Simulation summary

SrGe2Se3 (Immm, #71) (at the lattice parameters of SrSn2Se3) was studied in LDA, where its computed smallest direct gap equals 1.176 eV.
B19 PdTi (Pmma, #51) (under uniaxial strain of -3.6% in the [100] direction) was studied in HSE06, where its computed band gap equals 0.00 eV.
Within r²SCAN, NiSrBr6 (R-3, #148) is found to have an elastic constant C33 of 42.98 GPa, an elastic constant C44 of 10.44 GPa, a Poisson's ratio (Hill average) of 0.376, a longitudinal speed of sound in a polycrystal of 2.864 km/s, a transverse speed of sound in a polycrystal of 1.277 km/s and an elastic Debye temperature of 139.4 K.
Al6Pb4O12Te (I-43m, #217) was studied in mBJ (remark: doubtful), where its hole mass (harmonic mean over directions) equals 3.304 m_e.
Pt2ZrS4Te2 (C2/m, #12) was studied in HSE06, where its computed smallest direct gap equals 0.600 eV.
Within LAK, PtRh7 (Fmm2, #42) (remark: doubtful: it includes the strain energy of another functional's geometry) is found to have a formation energy of 0.09 eV per atom.
Within SevenNet-l3i5 (machine-learned potential), Ni4TiS4 (I-42m, #121) is found to have a bulk modulus of 88 GPa.
Within WC, In3RbI4 (Cmmm, #65) is found to have a computed smallest direct gap of 1.238 eV.
Co2RbSe2 (I4/mmm, #139) was studied in HSE06, where its computed band gap equals 0.00 eV.
Within vdW-DF3-opt2, Rb2GeBr2I2 (I4/mmm, #139) is found to have an elastic Debye temperature of 131.2 K.
Within r²SCAN, BaSr2RuSb2O6 (P3m1) (+2% biaxial strain in the (0001) plane) is found to have a strain normal to the (0001) plane of -0.964 %.
RuZr2Ge2 (P4/mbm, #127) was studied in PBEsol (remark: without LO-TO splitting), where its highest zone-center phonon equals 287 cm⁻¹.
Au3FeC6N6 (P-31m, #162) was studied in WC (remark: doubtful: it includes the strain energy of another functional's geometry), where its formation energy equals 0.49 eV per atom.
Within HSE06, HgLi2SiS3Se (Cm, #8) is found to have a computed band gap of 2.72 eV.
AlFe2Re (F-43m, #216) (at the lattice parameters of MnFe2Al) was studied in PBEsol, where its magnetic moment equals 0.65 μB per atom.
Within r²SCAN, AlIrFe6 (R-3m, #166) (remark: doubtful: two programs disagree under PBEsol) is found to have a density of states within about 0.2 eV of the Fermi level of 0.529 states/eV per atom.
Rb2K2AuBr2Cl (P2/m) (+1.2% biaxial strain in the (001) plane) was studied in revPBE0, where its computed band gap equals 4.59 eV.
Within PBEsol, MnCr2GeS6 (R3) (R3 order with 38% unlike pairs) is found to have a formation energy of -0.56 eV per atom.
Within r²SCAN, IrKO2 (P-3m1, #164) is found to have a bulk modulus of 123 GPa.
Mg6S5Se (R3m, #160) was studied in r²SCAN, where its electron effective mass equals 0.27 electron masses.
IrAuY2 (Fm-3m, #225) was studied in SCAN+rVV10, where its formation energy equals -1.01 eV per atom.
Within PET-OMAD-S (machine-learned potential), Ti3HfC3Si (R3m, #160) (under uniaxial strain of +1% in the [0001] direction) is found to have an energy relative to the unstrained cell of 1.097 meV/atom and a uniaxial stress, positive in tension of 2.864 GPa.
Within r²SCAN, Chevrel-phase Mo3S4 (+1.5% [11-20]/[0001] shear strain) is found to have a computed band gap of 0.00 eV. Measurements on unstrained Mo3S4 (Mo6PbS8 type, R-3) find a band gap of 0 eV (a metal, no gap).
Within CHGNet 0.3.0 (machine-learned potential), AlLaF6 (Fm-3m, #225) (under uniaxial strain of -2% in the [110] direction) is found to have a volume of 17.9 Å³ per atom.